First-principles data

crystal; space group; case; functional; result
monoclinic TiWTa2; C2/m; ordered, space group C2/m, 44% unlike pairs; GGA-PBEsol; "a-axis lattice constant 5.579 angstrom; lattice parameter b 9.078 angstrom; c-axis lattice parameter 2.796 angstrom; mass density 14.75 g/cm³; avg. NN distance rNN 2.785 angstrom"
tetragonal NaBiSn2O6; P4mm; -; HSE; computed energy band gap 2.71 eV